Calculated properties

At the rVV10 level, a zirconium atom occupying a hafnium lattice site (ZrHf) (site 2 of 4) in ordered HfS₀.₇₅SeTe₀.₂₅ (P3m1, #156) (6.25% Zr substitution) (remark: doubtful: the k-mesh, or the interpolation on it, may be too coarse) shows a density of electronic states g(E) within roughly 0.4 eV on either side of the Fermi level of 0.184 states/eV per atom.
According to DFT-r2SCAN, a neutral aluminum antisite on the niobium site (AlNb) in Ti₂NbAl₃ (Cmmm, #65) (simulation box of 36 atoms) has a density of electronic states g(E) within roughly 0.4 eV on either side of the Fermi level of 0.607 states/eV per atom.